r2SCAN on HSE06 geometries gives substitutional Co on the Ti site (Co$_{\mathrm{Ti}}$) in rutile (TiO$_2$) (charge 0, spin 1/2, about C1 symmetry, nucleus: Co with 6 O at 1.85 to 1.91 Å, part of the defect and with the most spin) (remark: transition-metal guests' couplings missed their lab check; a lower, rearranged state exists; the orbital term is left out, and may be large; in a test radical the isotropic part was over 25% off the all-electron value) a ⁵⁹Co Fermi contact coupling constant of -103 MHz and a b(⁵⁹Co) (defined by A$_∥$ = a + 2b) of -87.0 MHz.
r2SCAN on HSE06 geometries predicts that substitutional Co on the Y site (Co$_{\mathrm{Y}}$) in cubic Y$_2$O$_3$ (Ia$\bar{3}$) (charge +2, spin 3, on the Y site with 6 O at a mean 2.28 Å, about C1 symmetry, nucleus: Co with 4 O at 1.83 to 1.85 Å, part of the defect and with the most spin) (remark: transition-metal guests' couplings missed their lab check; a lower, rearranged state exists; the orbital term is left out, and may be large; in a test radical the isotropic part was over 25% off the all-electron value) has a ⁵⁹Co Fermi contact coupling constant of -112 MHz and a b(⁵⁹Co) (defined by A$_∥$ = a + 2b) of 0.69 MHz.